First-principles data

crystal, case, method, remark, core-level Zn 2p binding-energy shift (relative to its element's mean in the defect-free film) [eV]
InGaZnO4 (amorphous), "Zn atom (neighbours O at 1.84, 1.90 and 1.94 Å; nearest metal Ga at 2.76 Å; 2.76 Å from the defect) at an O vacancy (charge +2; the missing O was bonded to 1 Ga and 2 Zn; nearest metals Zn at 2.6 Å, Zn at 2.8 Å, Zn at 2.9 Å, Ga at 2.9 Å and Ga at 3.5 Å)", HSE06 ΔSCF on r²SCAN geometries, "not checked against measurements; a learned potential made the glass; without the cell's charged background, about 0.2 eV higher per unit of positive charge", 1.17